DFT-r2SCAN predicts that CaPd2Cd (Cmcm) has a net magnetization of 0.0 Bohr magnetons per atom. r2SCAN+rVV10 predicts that monoclinic Rh1 S4 Tl1 Zr1 (C2/c) has a net magnetization of 0.0 Bohr magnetons per atom. DFT-r2SCAN gives cubic silicon (Si) (Ia-3) a net magnetization of 0.0 Bohr magnetons per atom. r2SCAN+rVV10 gives orthorhombic La2 Rb3 Sb3 (Pmmn) a net magnetization of 0.0 Bohr magnetons per atom. r2SCAN+rVV10 gives NH3BH3 (Pmn21) a net magnetization of 0.0 Bohr magnetons per atom. r2SCAN+rVV10 gives monoclinic Br2 Cl2 Te15 (C2) a net magnetization of 0.0 Bohr magnetons per atom. DFT-r2SCAN predicts that tetragonal Cl1 Cu2 Gd1 O4 (P4/mmm) has a net magnetization of 0.7 Bohr magnetons per atom. DFT-PBE gives tetragonal Cd1 Cu1 F4 (I4/mcm) a net magnetization of 0.0 Bohr magnetons per atom. rev-vdW-DF2 predicts that vacancy-ordered double perovskite cesium zirconium iodide has a net magnetization of 0.0 Bohr magnetons per atom. r2SCAN+rVV10 gives monoclinic lithium ditellurite (Li$_{2}$Te$_{2}$O$_{5}$) (C2/c) a net magnetization of 0.0 Bohr magnetons per atom. DFT-r2SCAN gives hexagonal B6 Nb1 V2 (P6/mmm) a net magnetization of 0.0 Bohr magnetons per atom. DFT-PBE predicts that orthorhombic Au2 Cs2 S4 Sn1 (Fddd) has a net magnetization of 0.0 Bohr magnetons per atom.